Calculated properties

amorphous form of InGaZnO4, O atom (bonded to 1 In and 2 Ga; 3.72 Å from the defect) at an O vacancy (charge 0; the missing O was bonded to 1 In, 2 Ga and 1 Zn; nearest metals In at 1.6 Å, Zn at 2.0 Å, Ga at 2.3 Å, Ga at 2.5 Å and Ga at 2.8 Å); HSE06 on r2SCAN geometries (remark: such values missed their lab check; a learned potential made the glass); quadrupole coupling C_Q of ¹⁷O: 6.20 MHz